Simulation summary

compound & space group & case & theory & remark & result \\
\hline
MnNi$_{2}$Sb & P4/mmm, tetragonal & fixed MnNi$_{2}$As cell & PBEsol & doubtful: it relaxed to a cell whose proportions differ from the given one's by over 8% & average DOS within approximately ±0.4 eV of the Fermi level 0.587 states/eV per atom; largest local spin magnetic moment μ$_{spin}$ 2.539 μ_B \\
SnCdSeTe & P63mc & - & HSE06 & - & average electron effective mass 0.12 mₑ \\
SrC$_{4}$O$_{4}$ & I4$_{1}$/amd, tetragonal & fixed CaC$_{4}$O$_{4}$ cell & HSE06 & - & mean NN distance 1.361 angstrom; Sr-site bond length averaged over the 4 nearest neighbours 2.374 angstrom \\
Ca$_{2}$MgHg$_{4}$Ga$_{3}$ & P-4m2, tetragonal & - & PBEsol & - & elastic stiffness c33 90.99 GPa; elastic stiffness c44 19.47 GPa; VRH Poisson's ratio 0.343; longitudinal sound velocity v$_{l}$ (polycrystalline) 3.150 km/s; shear sound speed (polycrystalline) 1.539 km/s; Debye characteristic temperature from elastic data 182.4 K \\
Li$_{3}$Dy & Fm-3m, cubic & - & rMS-RPBEl & doubtful: the run may have ended in a false, metastable or unconverged electronic or spin state & formation energy per atom 0.24 eV per atom \\
HfZr$_{2}$PdNi$_{3}$P$_{4}$ & Pm, monoclinic & - & r²SCAN & - & formation energy per atom -1.05 eV per atom \\
SrIn & R-3m, rhombohedral & input structure in space group R-3m & r²SCAN & - & average DOS within approximately ±0.2 eV of the Fermi level 0.228 states/eV per atom; Fermi-surface average of v$_{F}$ 3.064 10⁵ m/s; polycrystalline shear modulus in the Voigt-Reuss-Hill approximation 15.57 GPa; E$_{VRH}$ 38.35 GPa; elastic stiffness c11 48.28 GPa; elastic stiffness c12 22.11 GPa \\
CdZn7S6Se2 & P3m1 & - & HSE06 & - & theoretical minimum direct band gap 2.507 eV \\